Simulation summary

1. bare Cu(111), Hf(NO3)4 adsorbed on a full inhibitor layer of acetic acid (bound by AcOH → C2H3O2* + ½ H2; 6.7 per nm²), 1.48 nm² cell, gas at 10 Pa: transition-state theory on optB88-vdW//r2SCAN+rVV10 (remark: not checked against measurements; the adsorbed precursor has a lower state, perhaps behind a barrier; with estimated vibrations) log10 of the equilibrium fractional coverage by the intact molecule at 250 °C, ignoring reactions -7.1
2. polar o-phase (Pca21) HfO$_{2}$ (011) film with 8 layers of metal ions and vacuum on both sides, polar axis c, at -3% biaxial strain, with 1 × (OH⁻ added on the positive face and H⁺ added on the negative face) per 35 Å² cell: r2SCAN+rVV10 (remark: not checked against measurements; it may have no barrier to the lower form; only metastable) out-of-plane distance between metal-ion layers 7 and 8, numbered from the positively poled face 1.695 Å
3. (0001) surface of ruthenium with every fcc hollow occupied by one hydrogen atom, N atom (bonded to 3 C; one of 2 alike) of intact adsorbed 1,3-dimethylimidazol-2-ylidene, coverage 0.99 per nm²: r2SCAN ΔSCF on r2SCAN+rVV10 geometries (remark: its lab check passed, but had no case like this; at best metastable, as a reacted form is lower; the hole is probably overscreened in this small cell) N 1s core-electron binding energy (CEBE) from E$_{F}$ on a scale anchored to one measured line 400.73 eV
4. the gas-phase dissociative electron attachment e⁻ + InMe(SiMe3) → In(SiMe3) + CH3⁻: CCSD(T)//ωB97X-D3(BJ) (remark: not checked against measurements) thermodynamic threshold (T = 0 K) 1.33 eV
5. solution-phase reaction CH$_{3}$C(O)OOH + Ge(GeH$_{3}$)$_{4}$ → CH$_{3}$COOH + Ge(GeH$_{3}$)$_{3}$(OGeH$_{3}$) (solvent: water), undissociated molecules at 1 mol/L in pure water, no explicit solvent: ωB97M-V/C-PCM//B3LYP-D4 (remark: checked against only a few measurements) Δ$_{r}$G(25 °C) -323.9 kJ/mol
6. adlayer of iPr-dad on Co(0001), 1.33 nm² cell, iPr-dad: 1,4-diisopropyl-1,4-diazabutadiene: rev-vdW-DF2 (remark: not checked against measurements) mean adsorption energy per adsorbate at 0.8 per nm² (negative values mean binding) -2.62 eV, mean adsorption energy per adsorbate at 1.5 per nm² (negative values mean binding) -2.54 eV, mean adsorption energy per adsorbate at 2.3 per nm² (negative values mean binding) -1.96 eV
7. ZnInGaO4 [R3m], interstitial Fe, ordered model, charge +3, 5 unpaired electrons, no free-carrier scattering, 1e20 defects/cm³, averaged over directions: r2SCAN + T-matrix and Boltzmann transport (remark: this method missed its lab check on dopants that give free carriers; the defect's scattering is probably a little low; leaves out scattering by the defect's spin or reorientation; the real, disordered material conducts heat much less well) phonon heat conductivity at a temperature of 200 K 25.4 W/(m·K), phonon heat conductivity at a temperature of 400 K 12.5 W/(m·K), phonon heat conductivity at a temperature of 600 K 8.56 W/(m·K)
8. PdHg [No. 198], r2SCAN structure: r²SCAN product of bulk resistivity and electron mean free path, ρ₀λ, for constant mean free path 13.0 ×10⁻¹⁶ Ω m²
9. bare W(110), surface W atom (bonded to 10 W, and to Si of the adsorbate; 0.1 Å above the adsorbate-free surface's top heavy atom) beside reacted SiH2I2 (split into SiH2 (on W) and 2 × I (on W)), coverage 0.88 per nm²: RPBE ΔSCF on r2SCAN+rVV10 geometries (remark: its lab check passed, but had no case like this; other products may be lower) W 4f7/2 core-electron binding energy (CEBE) from E$_{F}$ on a scale anchored to one measured line 31.16 eV, XPS chemical shift of W 4f7/2 from the substrate component -0.23 eV
10. gas-phase dissociation AlMe(OAc) → AlMe + OAc: r2SCAN-D4//ωB97X-D3(BJ) (remark: not checked against measurements) bond dissociation energy at 0 K 4.19 eV
11. silica (SiO$_{2}$), lattice Si atom given an initial recoil energy, α-quartz structure, bonded to 4 O, 180-atom cell at 0 K, kicked about 3° off the line of one of its bonds, away from that neighbour, 66° from pointing at a bonded neighbour, 68° from the c axis, on a line that passes 1.4 Å from the Si atom 4.7 Å ahead, one trajectory after a recoil of 39.1 eV: r2SCAN molecular dynamics E$_{kin}$ of the PKA at 3.43 fs 35.63 eV, E$_{kin}$ of the PKA at 4.83 fs 34.03 eV, E$_{kin}$ of the PKA at 7.72 fs 31.39 eV, E$_{kin}$ of the PKA at 10.74 fs 28.08 eV, E$_{kin}$ of the PKA at 16.43 fs 21.02 eV, E$_{kin}$ of the PKA at 25.1 fs 12.03 eV
12. unsupported (112) nanosheet comprising 3 cationic layers of t-ZrO$_{2}$ (P42/nmc), indexed on a 3.6 × 3.6 × 5.2 Å cell, bare, held to its symmetry: HSE06 on r2SCAN+rVV10 geometries (remark: this method missed its lab check; keeps its phase only while its symmetry is held; the k-mesh can miss a band edge) ionization energy from the bulk VBM averaged over both surfaces 7.18 eV
13. ScAl$_{7}$N$_{8}$ [No. 8], Hf dopant on an Al site, an ordered alloy, on the 2a site with 4 N neighbours at a mean 1.91 Å: HSE06 (remark: a lower state may be missing; this method missed its lab check on levels) 0–0 transition energy for hole capture starting from charge state 0 4.71 eV, reorganisation energy λ for hole capture by a centre of charge 0 0.92 eV, ⟨ħω⟩ (h⁺ capture, initial q = 0) 71 meV, lower-bound Huang-Rhys factor for capture of a hole by the defect with charge 0 13.0, classical NMP hole-capture barrier (initial charge state 0) 3.91 eV, E$_{em}$ (radiative h⁺ capture, initial charge 0) 3.79 eV
14. IrAl [Pm-3m], free-standing 0.64 nm thick (110) film, 3 atomic layers, with 7.9 F atoms/nm² adsorbed in an ordered layer on the top face, 300 K, current along [1-10]: r²SCAN (remark: not checked against measurements) ballistic conductance per unit width 3.82 G₀/nm, specific ballistic conductance G$_{b}$/A 0.466 ×10¹⁵ S/m², ballistic conductance per unit area relative to bulk 1.52, conductivity relative to bulk at the same constant relaxation time 0.981, G$_{bal}$/G$_{bal}$,clean along the same crystal direction 0.550
15. AlFI* → AlF* + I* on Al/Rh-terminated RhAl(110): harmonic transition-state theory on rev-vdW-DF2 (remark: this method missed its lab check on barriers; DFT didn't follow the whole path) log10 k$_{b}$ (s⁻¹ per site, unit coverages) at 300 °C 6.6
16. two-atom system of uncharged Ru and Sb in free space, lowest electronic state found, spin-unrestricted: scalar-relativistic LDA (remark: unlike r2SCAN's) difference between the numbers of majority- and minority-spin electrons at 1.2 Å 1
17. two-atom system of uncharged Mo and Pb in free space, lowest electronic state found, classical scattering by the repulsive part of the potential, Mo striking Pb at rest, by laboratory energy: scalar-relativistic r2SCAN (remark: not checked against measurements) nuclear stopping cross section per target atom at a projectile energy of 146 eV 366 eV Å², nuclear stopping cross section per target atom at a projectile energy of 439 eV 697 eV Å², nuclear stopping cross section per target atom at a projectile energy of 1463 eV 1330 eV Å², nuclear stopping cross section per target atom at a projectile energy of 4389 eV 2220 eV Å²
18. SiCl$_{2}$SiCl$_{3}$(ads) on Si-terminated t-MoSi$_{2}$(112) (O precoverage = 9.7 nm⁻²), 1.24 nm² cell: rev-vdW-DF2 (remark: the surface itself rearranges; the layer rearranges into a lower form than its reference; the layer has a lower arrangement that the search missed; the search may have missed a lower arrangement of the layer; may include a further rebuilding of the surface) shortest bond between an Si atom of the adsorbate and an Si atom of the surface 2.41 Å, r$_{max}$(Cl–Si), adsorbate-internal bonds 2.08 Å, Si-Si bond length of the adsorbed species 2.35 Å
19. O at an interstitial site in amorphous In-Ga oxide (In:Ga = 1:5 at. ratio), at a site where it rests at charge 0 as a peroxide ion, with O bonded to Ga at 1.94 Å, Ga at 1.95 Å, and O bonded to Ga at 1.94 Å: r²SCAN (remark: a learned potential made the glass; not checked against measurements, and a related check on crystals missed; a single hole may be bound too weakly; one site in one model; includes a lasting rearrangement of the glass) E$_{c}$ − ε(1−/2−) 1.49 eV, ε(1−/2−) − E$_{v}$ 0.19 eV
20. dissociative electron ionisation of an isolated NbI$_{3}$ molecule into NbI$_{2}$⁺, atomic iodine and 2 outgoing electrons: CCSD(T)//ωB97X-D3(BJ) (remark: not checked against measurements; includes a large, rough spin-orbit shift) thermodynamic threshold (T = 0 K) 10.55 eV
21. Al4 supported on 4H-SiC(0001) with one H bonded to every surface Si atom, unreacted with the surface: HSE06+D3(BJ)//r2SCAN+rVV10 (remark: the same calculation in r2SCAN+rVV10 missed its lab check; a larger cell may hold a lower, longer shape; the program warned about an electronic state) energy of the heaped or upright form less the flat-lying form 0.64 eV
22. CH$_{2}$C(C)CH$_{2}$ adsorbate on Mo(111): optB88-vdW//rev-vdW-DF2 (remark: the same calculation in rev-vdW-DF2 missed its lab check) ΔE$_{f}$ [CH$_{4}$(g)/H$_{2}$(g) reference] 2.96 eV
23. Ti2CN [I41/amd], neutral Ti vacancy, an ordered alloy: RPBE on r2SCAN geometries (remark: not checked against measurements) formation energy referenced to bulk Ti 5.20 eV
24. the gas-phase reaction MoO2Cl2(py) → MoO2Cl2 + pyridine, py: pyridine: PBE0-D3(BJ) Mo-N bond length to the leaving ligand in the reactant 2.301 Å, total WMBO to the leaving ligand 0.32, relaxed stretching force constant of the bond being broken 98 N/m, atoms-in-molecules (AIM) charge on the leaving ligand in the reactant 0.16 e, electronic dissociation energy to frozen fragments 138 kJ/mol
25. [Ce(C$_{2}$H$_{4}$NO$_{2}$)(OH)(H$_{2}$O)$_{5}$]+ in water, distorted dodecahedral, doublet, ligand bound by 1 amine N and 1 carboxyl O; ligand, in any protonation state: glycinate: B3LYP-D4/C-PCM with no outer waters Ce–O(carboxyl) bond length 2.464 Å, bond distance between the cerium centre and the ligand's amine N atom 2.683 Å, Ce–O(hydroxo) bond length 2.260 Å, length of the shortest Ce–OH₂ bond 2.611 Å, greatest cerium–oxygen bond length to an aqua ligand 2.698 Å
26. calcium-doped wurtzite ZnS (16.7% of cation sites), stress-free, one quasi-random Zn40Ca8S48 cell: r2SCAN+rVV10 average Z*$_{Born}$(Zn) for directions perpendicular to c 1.96 e, average Born effective charge of Zn along the c axis 2.01 e, average Z*$_{Born}$(Ca) for directions perpendicular to c 2.15 e, average Born effective charge of Ca along the c axis 2.36 e, average Z*$_{Born}$(S) for directions perpendicular to c -1.99 e, average Born effective charge of S along the c axis -2.07 e
27. GaAl7N8 [Cm], P on N's site, an ordered alloy, on the 2a site with 3 Al + 1 Ga neighbours at a mean 1.91 Å, in the growth that favours it most, with chemical potentials relative to the elements of -0.78 eV for P and -1.03 eV for N: r2SCAN with HSE06 band edges (remark: not checked against measurements) energy of formation for net charge +2 with the electron chemical potential at the VBM 2.65 eV, energy of formation for net charge 0 with the electron chemical potential at the VBM 3.98 eV, energy of formation for net charge -1 with the electron chemical potential at the VBM 9.52 eV, ΔH$_{f}$ (E$_{F}$ = E$_{VBM}$ + E$_{g}$/2) 3.98 eV
28. H$_{2}$O/Si(100)-(2×1)-F (one F bonded to each dimer atom), coverage 0.85 per nm², intact: ωB97M-V//r2SCAN+rVV10 (remark: not checked against measurements) E$_{ads}$ (negative for stable adsorption) -0.62 eV
29. gas-phase reaction TiF4 + H2O → TiF3(OH) + HF: ωB97M(2)//PBE0-D3(BJ) (remark: not checked against measurements) ΔH(298 K) of reaction 39.9 kJ/mol
30. bulk solid CuCl [F-43m], etch reaction CuCl(s) + CNCH3(g) → CuCl(CNCH3)(g): r2SCAN+rVV10 ΔE$_{overall}$ per atom removed -0.08 eV
31. Cl$_{2}$ adsorbate on a hydroxylated Y$_{2}$O$_{3}$(111) surface (bixbyite structure) with a bridging OH coverage of 3.1 per nm², coverage 0.52 per nm², intact: rev-vdW-DF2//r2SCAN+rVV10 (remark: not checked against measurements; partly dissociated, with a bond stretched by over 18%) E$_{ads}$ (negative for stable adsorption) -1.20 eV
32. Y$_{3}$Os [No. 62], r2SCAN structure, axes c < a < b: PBEsol G/A (ballistic) across (111) 0.238 ×10¹⁵ S/m²